r²SCAN gives an O atom (bonded to 2 In and 1 Ga; 3.02 Å from the defect) at an O vacancy holding two H (charge +2; as one H on metal and a hydroxyl; the missing O was bonded to 4 In; nearest metals In at 2.3 Å, In at 2.3 Å, In at 2.3 Å, In at 2.6 Å and Ga at 3.6 Å) in amorphous InGaZnO4 of low density (5.53 g/cm³) (remark: such values missed their lab check; a learned potential made the glass) a ¹⁷O QCC (C_Q) of 4.97 MHz and an EFG tensor asymmetry of 0.29.